{"compound": "TaCo", "space_group": "Pm-3m", "system": "biaxially strained by -3% in the (001) plane", "method": "PBEsol", "remark": "not the ground state; doubtful", "DOS within ~0.2 eV of EF [states/eV per atom]": 1.308, "E_MAE (easy axis > 0) [meV atom⁻¹]": 0.392, "MAE density (easy axis if positive) [MJ/m³]": 4.492, "E(ε) − E(0) [meV atom⁻¹]": -8.930}
{"compound": "Pd4Au5", "space_group": "C2/m", "method": "LDA", "DOS within ~0.2 eV of EF [states/eV per atom]": 0.558}
{"compound": "Ti3SSe3Te2", "space_group": "P3m1", "method": "LDA", "DOS within ~0.2 eV of EF [states/eV per atom]": 0.403}
{"compound": "CoPd7", "space_group": "Fm-3m", "method": "HSE06", "DOS within ~0.2 eV of EF [states/eV per atom]": 0.485, "electron spin polarization in an energy window around EF [%]": -67.28, "Hill shear modulus [GPa]": 61.44, "Young's modulus (Voigt–Reuss–Hill average) [GPa]": 164.3, "C11 [GPa]": 220.4, "C12 [GPa]": 142.5}
{"compound": "HgSnS2", "space_group": "Amm2", "system": "same cell size and shape as PbSnS2", "method": "HSE06", "DOS within ~0.2 eV of EF [states/eV per atom]": 0.217, "mean magnitude of the group velocity on the Fermi surface [10⁵ m/s]": 5.747}
{"compound": "TiNb4", "space_group": "C2/m", "method": "TASK", "DOS within ~0.2 eV of EF [states/eV per atom]": 1.235}
{"compound": "IrCo2AgAl4", "space_group": "R-3m", "system": "same cell size and shape as IrCo2NiAl4", "method": "LDA", "DOS within ~0.2 eV of EF [states/eV per atom]": 0.588}
{"compound": "KFeO3", "space_group": "Pm-3m", "method": "rev-vdW-DF2", "DOS within ~0.2 eV of EF [states/eV per atom]": 0.379, "electron spin polarization in an energy window around EF [%]": -49.26, "maximum local spin moment [μB]": 2.493}